Simulation summary

| Crystal | Symmetry | Case | Theory | Result |
|---|---|---|---|---|
| cubic antiperovskite Ca<sub>3</sub>SbN | - | - | the study of doping limits (r²SCAN+rVV10, against HSE06's band edges) | E<sub>pin</sub>(p-type) − E<sub>VBM</sub> -0.52 eV; n-type pinning energy below the CBM -1.07 eV |
| t-barium tin tetrafluoride | - | element: F, temperature: 800, vacancies: 0 | PET-MAD corrected by r²SCAN+rVV10, by classical dynamics | log₁₀ of the MD-simulated 800 K F self-diffusivity D* (defect-free lattice, DFT-corrected machine-learning potential, may be an upper limit) -5.88 cm²/s; log F-ion conductivity (or upper bound) of the defect-free crystal at 800 K -0.61 log₁₀ of S/cm; Arrhenius activation energy of fluorine diffusivity in the pristine bulk crystal from MD simulations using a DFT-corrected machine-learning potential 0.53 eV |
| cesium metaniobate (CsNbO<sub>3</sub>) | P-1 | - | r²SCAN+rVV10 | calculated band gap E<sub>g</sub> 4.08 eV |
| Rb<sub>3</sub>MoO<sub>4</sub>(OH) | C2 | - | r2SCAN | volume per atom 18.9 Å3/atom |
| trisodium orthonitrate (Na<sub>3</sub>NO<sub>4</sub>) | R3c | - | r2SCAN | magnetic moment per atom 0.00 μB/atom |
| PH<sub>3</sub>/MgO(001) (Zn site, ε = +1%) | - | - | CCSD(T) embedded in MP2 and periodic PBE-D3 | E<sub>binding</sub> 0.238 eV |
| NpGe<sub>3</sub> | P4/mmm | - | r2SCAN | formation energy from the elements -0.35 eV/atom |
| 400 °C-grown SnS + 10% SnSe alloy (anion share 0.85, Na dopant at 10^18.55 atoms/cm³) | - | - | HSE (33% exact exchange) defect energies in mass action | log₁₀ of the valence-band hole concentration in cm⁻³ 18.70; common logarithm of the compensating charge per cubic centimetre 12.91; log10 dopant solubility [cm^-3] 19.47; supersaturation in energy terms -0.232 eV |
| half-Heusler YbPdBi | - | (110) surface | r²SCAN+rVV10 | surface formation energy 1.13 J/m² |
| half-Heusler MgCuBi | F-43m | (100) surface | r2SCAN | surface formation energy 0.75 J/m² |
| F/Si<sub>3</sub>/CN under 2% tensile strain at a hole density of 2×10¹³ cm⁻² | - | - | Quantum ESPRESSO (PBE, charged gate) | bandgap Stark shift 9 meV; gate bias voltage -3.80 V; capacitance-equivalent thickness t<sub>CET</sub> 1.77 nm |
| Ac<sub>2</sub>AsO<sub>2</sub> | Cmce | - | PBEsol | formation energy from the elements -2.65 eV/atom |
| BaAuBi | P-6m2 | (0001) surface | r²SCAN+rVV10 | surface formation energy 0.80 J/m² |
| Ir<sub>3</sub>Si | I4/mcm | compare: mixture | PBEsol against the same mixture | E(compound) − E(competing-phase mixture) in PBEsol -2 meV per atom |
| SrLa<sub>2</sub>S<sub>3</sub>F<sub>2</sub> | P4/nmm | - | r2SCAN | formation energy from the elements -3.16 eV/atom |
| Y<sub>4</sub>Ni<sub>3</sub>Si<sub>4</sub> | P-6m2 | - | r2SCAN | magnetic moment per atom 0.00 μB/atom |
| Ti<sub>2</sub>MoSb<sub>2</sub> | I4/mmm | - | r2SCAN | formation energy from the elements -0.31 eV/atom |
| Te2I | P4/nmm | compare: structure | RPBE against the same structure | relative energy ΔE<sub>RPBE</sub> with respect to the trial's reported lower-energy structure 90 meV per atom |
| LaPdSi<sub>3</sub> | I4mm | - | r2SCAN | formation energy from the elements -0.72 eV/atom |
| cubic boron monoarsenide | F-43m | - | HSE06+D3 | magnetic moment per atom 0.00 μB/atom |
| LiAlGeSe4 | I222 | - | r²SCAN+rVV10 | volume per atom 25.3 Å3/atom |
| RbCu<sub>3</sub>S<sub>2</sub> | C2/m | - | r2SCAN | density 5.06 g/cm³; formation energy with respect to competing phases 39 meV per atom; cohesive energy per atom 3.62 eV/atom |
| PtBe | Pm-3m | (310) surface | PBE | work function Φ 4.72 eV |
| ThSiN | R-3m | - | HSE06 | calculated band gap E<sub>g</sub> 0.20 eV |